With PBEsol, we obtain for Rb2SeCl4IBr (space group I4mm) (+2.4% biaxial strain in the (110) plane) a mean high-frequency relative permittivity of 4.097 and a polarization-averaged long-wavelength refractive index of 2.024.